According to PBEsol, Cd knocked out of GaAs at −2.5% strain has a Frenkel pair formation energy of 3.21 eV.